Simulation summary

| Formula | System | Theory | Remark | ⟨dM–N⟩ for μ_4-N at the higher-E_vac surface [Å] | ⟨q_Bader⟩ of N bound to 4 cations at the higher-E_vac surface [e] | ⟨dM–O⟩ for μ_2-O at the higher-E_vac surface [Å] | ⟨q_Bader⟩ of O bound to 2 cations at the higher-E_vac surface [e] |
|---|---|---|---|---|---|---|---|
| a free-standing (100) film of 6 cation layers cut from antipolar orthorhombic (Pbca) Hf0.5Zr0.5O2 | indexed on a 10.0 × 5.2 × 5.1 Å cell, Hf and Zr in alternate planes, with 1 × (3 O replaced by 2 N) on each face per 27 Å² cell | r2SCAN+rVV10 | not checked against measurements | 2.17 | -1.72 | 2.03 | -1.30 |